Compound  Case  Method  Remark  out-of-plane IR intensity per cell [km/mol]
SiO₂(101) (α-cristobalite, 4.9 single silanols/nm²)  band of the scissor of CH2 bonded to C and N (mixed with the antisymmetric deformation of CH3 bonded to C; 5 modes per cell) at the reacting site after the step O-H* + Hf(NEt2)4 → O-Hf(NEt2)3* + HNEt2, 1.6 nm² cell  r2SCAN+rVV10  not checked against measurements; the product may have lower forms  4.6